Simulation summary

Within r2SCAN meta-GGA, BaAu₂Pb₂ (P2₁/m) is found to have a heat of formation of -0.6 eV/atom.
Within PET-OMAD-S (machine-learned potential), BeHg3STe3 (Pmm2) is found to have a heat of formation of -0.2 eV/atom.
Within EAM (force field), TiAg₆Al₅ (Cmmm) (+1% isotropic strain within the (001) plane) is found to have a V/N of 17 Å³/atom.
FePdS₂ (P6̄m2) (cell parameters taken from VPdS₂) was studied in PBEsol+SOC, where its DOS within ~0.2 eV of EF equals 0.708 states/eV per atom, its maximum local spin moment equals 1.999 μB and its magnitude of the largest atomic orbital magnetic moment equals 0.041 μB.